lisiguangite (PtCuBiS3), Pt-on-Cu antisite defect, Δμ at the growth limit of lowest defect ΔHf; r2SCAN with HSE06 band edges (remark: further charges may be stable); energy of formation for net charge -1 with the electron chemical potential at the VBM 2.21 eV
NdOCl in P4/nmm, interstitial H, in the growth that favours it most; r2SCAN with HSE06 band edges; energy of formation for net charge +1 with the electron chemical potential at the VBM -1.58 eV; energy of formation for net charge 0 with the electron chemical potential at the VBM 3.35 eV; energy of formation for net charge -1 with the electron chemical potential at the VBM 6.55 eV
HgCd3Te4 in P-43m, Li on Cd's site, in the growth that favours it most; r2SCAN+rVV10 with HSE06 band edges; energy of formation for net charge +1 with the electron chemical potential at the VBM 1.07 eV; energy of formation for net charge 0 with the electron chemical potential at the VBM 0.80 eV; energy of formation for net charge -1 with the electron chemical potential at the VBM 0.84 eV
CuPt-ordered Ga0.5Al0.5As, As vacancy, lattice site 3a (0 0 0.62), growth environment most favourable for its incorporation; r2SCAN with HSE06 band edges (remark: further charges may be stable); energy of formation for net charge +3 with the electron chemical potential at the VBM 1.90 eV; energy of formation for net charge +2 with the electron chemical potential at the VBM 2.17 eV; energy of formation for net charge +1 with the electron chemical potential at the VBM 2.23 eV; energy of formation for net charge 0 with the electron chemical potential at the VBM 3.05 eV; energy of formation for net charge -1 with the electron chemical potential at the VBM 3.79 eV; energy of formation for net charge -2 with the electron chemical potential at the VBM 5.30 eV